Computed values

beta-silicon nitride, carbon substituting for nitrogen neighboring carbon substituting for nitrogen, charge 0, on the N site with 3 Si at 1.73 Å, atom: Si with 3 N at 1.72 to 1.74 Å and 1 C at 1.88 Å, 1.9 Å from the defect | r²SCAN | Si Bader charge q (ground state) 3.00 e | change in Si Bader charge relative to the perfect crystal -0.08 e